First-principles data

ZnTe [F-43m], Re on Zn's site by DD-RSH-CAM => minimum Re–Te interatomic distance in charge state -1 2.66 angstrom, Re displacement from the ideal lattice site, charge state -1 0.06 angstrom, minimum Re–Zn interatomic distance in charge state -2 2.51 angstrom, Re displacement from the ideal lattice site, charge state -2 0.39 angstrom
reaction Ta((CH3)3CN)(N(CH3)2)(NH2)* → Ta((CH3)3CN)(N(CH3)2)(NH)* + H* on N-terminated ε-TaN(10-11) by harmonic transition-state theory on optB88-vdW//rev-vdW-DF2 (remark: the same calculation in rev-vdW-DF2 missed its lab check on barriers) => base-10 logarithm of the forward reaction rate constant in s⁻¹ at 200 °C 5.0, base-10 logarithm of the forward reaction rate constant in s⁻¹ at 300 °C 6.5, base-10 logarithm of the forward reaction rate constant in s⁻¹ at 400 °C 7.5, log₁₀(k_−1/s⁻¹), reverse step, per site with θ = 1 for each reacting adsorbate, T = 300 °C -4.0
single gas-phase pair of neutral As and Sn atoms, lowest-energy state found, zero impact parameter, as a function of c.m. collision energy by scalar-relativistic r2SCAN (remark: not checked against measurements) => turning-point distance for a collision energy of 1 eV 1.866 angstrom, turning-point distance for a collision energy of 3 eV 1.786 angstrom, turning-point distance for a collision energy of 10 eV 1.620 angstrom, turning-point distance for a collision energy of 30 eV 1.401 angstrom, turning-point distance for a collision energy of 100 eV 1.130 angstrom, turning-point distance for a collision energy of 300 eV 0.899 angstrom
organosilicate glass (SiCOH) with CH2 as a quarter of its bridges (modelled as Si32C16O48H32), reaction Si-O + NH3 → Si-NH2 + H-O of one molecule with one Si-O bond, at one 1.62 Å bond picked for a low transition state, with the attacked Si bonded to 4 O, and the leaving O to 2 Si at an angle of 135° to the bond by r2SCAN on r2SCAN+rVV10 geometries (remark: barely checked against measurements; the glass is a bond-switching model; probably about 0.2 eV too low, to judge by coupled cluster on molecules) => transition-state energy relative to the gas-phase molecule and pristine glass 1.38 eV, transition-state energy above the molecule's lowest state beside the bond 1.37 eV
AlCl2_ads → AlCl_ads + Cl_ads on aluminum-terminated Al3Ta(110) by rev-vdW-DF2 (remark: this method puts whole depositions too far uphill) => ΔE of reaction with adsorbates at infinite separation 0.51 eV
an O vacancy with added N near the interface of amorphous Al2O3 on amorphous In3GaZn2O8, 0.6 Å into the amorphous In3GaZn2O8 from interface 2 by HISS (remark: one site in one model; the same calculation in HSE06 missed its lab check) => thermodynamic transition level ε(+1/0) relative to the valence band maximum of amorphous In3GaZn2O8 2.04 eV
In-Ga-Zn oxide (amorphous, 1:3:6 metal atomic ratio), O atom (bonded to 1 Ga and 3 Zn; 2.34 Å from the defect) at interstitial H (charge -1; as a hydroxyl; nearest metals Zn at 2.4 Å, Ga at 2.4 Å, Zn at 2.6 Å, Ga at 2.9 Å and Zn at 3.2 Å) by LAK on r2SCAN geometries (remark: such values missed their lab check; a learned potential made the glass; it may ionize in a larger cell; metals trap two of the electrons, and in HSE06 such forms are almost never as stable as charge +1) => ¹⁷O C_Q -2.17 MHz
surface reaction cyclo[C(CH2CH3)(SiI)CHCHCHCH](ads) → EtCp(ads) + SiI(ads) on NiSi2(111) with Si termination by optB88-vdW//rev-vdW-DF2 (remark: the same calculation in rev-vdW-DF2 missed its lab check) => reaction barrier measured from the adsorbed reactant 0.65 eV
cubic BAs, substitutional Cr on the B site (CrB), neutral defect with 3 unpaired electrons, concentration 1 × 10²⁰ cm⁻³, T = 300 K, RTA by r2SCAN + T-matrix and Boltzmann transport (remark: this method missed its lab check; leaves out scattering by the defect's spin or reorientation; rough, as an atom is too loosely held to be harmonic) => phonon frequency at 50% thermal conductivity accumulation 5.7 THz, phonon mean free path at 50% cumulative thermal conductivity 52 nm
1:1 complex formation in water (Ge(OH)4 + C2H4O2 ⇄ Ge(C2H3O2)(OH)3(H2O)), ligand, in any protonation state: acetate by ωB97M-V/SMD//B3LYP-D4 with 12 explicit outer waters plus a DLPNO-CCSD(T) correction found without them (remark: not checked against measurements, and ωB97M-V/SMD's mean absolute error on binding constants is 1.8 log units) => common logarithm of the reaction equilibrium constant at 25 °C -2.7
the gas-phase dissociative electron attachment e⁻ + AlMe2(NMe3) → AlMe2⁻ + NMe3 by ωB97M-V//ωB97X-D3(BJ) (remark: not checked against measurements) => minimum energy thermochemically required for the reaction at 0 K 0.03 eV
oxygen vacancy near the interface between a HfO2/SiO2 stack and Si0.5Ge0.5(001) strained to the silicon lattice, 0.1 Å into the amorphous SiO2 from interface 1, the upper (001) face of Si0.5Ge0.5 against SiO2, at a site bonded to 2 Si by HSE06 (remark: one site in one model; not converged with the cell's size; this method missed its lab check) => Hubbard U of the defect level, U_eff, with q = -1 as the middle charge state -1.80 eV
monoclinic HfO2 [P21/c], interstitial Ni, charge -1, spin 1/2, about C1 symmetry, nucleus: Hf with 7 O at 2.06 to 2.32 Å and 1 Ni at 2.56 Å, 2.56 Å from the atom with the most spin by HSE06 (remark: hardly checked against measurements for such a metal; this charge is never the stable one; the orbital term is left out, and may be large; the isotropic part lacks core polarization) => smallest-magnitude principal value of the ¹⁷⁷Hf hyperfine tensor 10.2 MHz, ¹⁷⁷Hf A-tensor eigenvalue of intermediate magnitude 13.5 MHz, largest-magnitude principal value of the ¹⁷⁷Hf hyperfine tensor 23.0 MHz
substitutional fluorine impurity (F_O) in amorphous In-Ga-Zn-O of composition In:Ga:Zn = 4:2:3, at the oxygen position bound to zinc at 1.92, 1.99 and 2.00 Å and to indium at 2.17 Å before defect formation by HSE06 (relaxed in HSE06) (remark: a learned potential made the glass; not checked against measurements; one site in one model; includes a lasting rearrangement of the glass; the glass itself moved as HSE06 relaxed it) => transition level ε(+1/-1) measured down from the CBM -0.55 eV
V_O containing one H in amorphous In_2Ga_1Zn_1O_x, charge state 0, H bonded to Ga (1.70 Å) and In (2.04 Å), closest O 2.54 Å away from H by r²SCAN (remark: a learned potential made the glass) => QTAIM charge of H -0.44 e
Si2Cl6 adsorbed on W(110)-(2×1)-O with 0.5 ML O in threefold hollows, coverage 0.88 per nm², reacted: split into Si2Cl4 (on O and W) and 2 × Cl (on W), 2 Si-Cl bonds opened by r2SCAN+rVV10 (remark: not checked against measurements; other products may be lower) => E_ads for reactive adsorption from the gas phase (negative if exothermic) -2.77 eV